DFT results

Cd2Sn2S3Te in Cm was studied in LDA (remark: doubtful: it includes the strain energy of another functional's geometry), where its formation energy from the elements equals -0.56 eV/atom.

Within r²SCAN, BaSrCa2Te8 in P422 is found to have a formation energy from the elements of -1.30 eV/atom.

Within r²SCAN, a 2D sheet of NpTeO5 is found to have a formation energy from the elements of -2.13 eV/atom.

Within PBEsol, Ta3Co5 in Cmmm is found to have a formation energy from the elements of -0.20 eV/atom.

Within mBEEF, Sc2MnRu3 in P-3m1 (remark: doubtful: it includes the strain energy of another functional's geometry) is found to have a formation energy from the elements of -0.36 eV/atom.

TaNb2Cr4Mo in Pmmm was studied in PBEsol, where its formation energy from the elements equals 0.12 eV/atom.

TiTa2Mo in P4/mmm was studied in RPA@r²SCAN, where its formation energy from the elements equals -0.03 eV/atom.

Within PBEsol, diiron triselenide in R-3c is found to have a formation energy from the elements of -0.33 eV/atom.